DFT results

| Compound | Symmetry | System | Method | Remark | Work function Φ [eV] | expt. |
|---|---|---|---|---|---|---|
| NbTeSe | - | sheet | GGA-PBE | doubtful | 4.93 | - |
| HfZrSe2Te2 | C2/m | sheet, 2 layers | LDA | - | 5.20 | - |
| MoRu3 | P63/mmc | (0001) surface, 12.9 Å film | LDA | - | 5.02 | - |
| Ti3MoN2 | Imm2 | (100) surface, 8.3 Å film | GGA-PBEsol | - | 3.62 | - |
| carborundum (100) surface | Ama2 | film 5.7 angstroms in thickness | AM05 | - | 4.47 | SiC (phase not stated): work function 3.5 eV (effective Richardson value, thermionic emission) |
| RuNi3N (010) surface | C2/m | film 5.9 angstroms in thickness | GGA-PBE | - | 4.85 | - |
| LiZn3 | P63/mmc | (0001) surface, 8.7 Å film | r²SCAN | - | 4.20 | - |
| ThCo2Si2 (100) surface | I4/mmm | film 6.0 angstroms in thickness | GGA-PBEsol | - | 4.16 | - |
| CsCl-type HfCo (110) surface | - | film 4.5 angstroms in thickness | GGA-PBE | - | 3.78 | - |
| Au3Ag2 | - | (001) film, about 7 Å thick ({110} on the underlying cubic axes), with Cd for the outermost Ag | AM05 | doubtful | 4.00 | - |
| LiRh (11-20) surface | P-6m2 | film 3.9 angstroms in thickness | GGA-PBE | - | 3.51 | - |
| CsCl-type BeCo (110) surface | - | film 9.2 angstroms in thickness | GGA-PBE | - | 4.95 | - |
| Ni3Sn4 (110) surface | C2/m | film 11.6 angstroms in thickness | optB88-vdW | - | 4.38 | - |
| IrPtGeSi | Pmn21 | (100) surface, 7.2 Å film | optB88-vdW | - | 5.05 | - |
| niobium(III) nitride | - | slab model of the (11-20) surface, thickness ≈ 7 Å, Mo substituted for the outermost Nb | optB86b-vdW | - | 4.76 | - |
| LuIn3 (111) surface | Pm-3m | film 5.2 angstroms in thickness | revPBE+D3(BJ) | - | 3.51 | - |